## chlorinated monoclinic HfO2(-111), with 9.2 Cl per nm², ligand transfer Cl* + Hdmae → dmae* + HCl (dmae = 2-dimethylaminoethoxide), which hands dmae to a top Hf atom (originally bonded to 4 O and 3 Cl), 1.31 nm² cell
RPBE//r2SCAN+rVV10 results
remark: not checked against measurements; a far lower form of the product probably exists; includes the strain of a crowded layer
reaction energy (from the separated reactants to the separated products): 0.62 eV
reaction energy (from the separated reactants to the adsorbed products, before desorption): 0.68 eV
desorption energy of the gaseous product: -0.06 eV